{"compound": "InBiTe₂ (112̄0) surface", "space_group": "No. 166", "system": "slab thickness = 9.0 Å", "method": "DFT-LDA", "calculated energy gap [eV]": 0.25}
{"compound": "Ta₂Nb₂TiC₅", "space_group": "No. 12", "method": "DFT (PBEsol)", "volume per atom [Å^3/atom]": 10.8}
{"compound": "Y₃Co₂Al₉", "space_group": "No. 71", "system": "Cᵢ (q = 0) center, supercell of 28 atoms", "method": "TM", "DOS near E_F (about ±0.4 eV) [states/eV per atom]": 0.358}
{"compound": "Ni₃CuAl₄", "space_group": "No. 47", "system": "Ge_Al center (next to 8 Ni), 1/16 substitution", "method": "DFT (PBEsol)", "DOS near E_F (about ±0.4 eV) [states/eV per atom]": 0.330}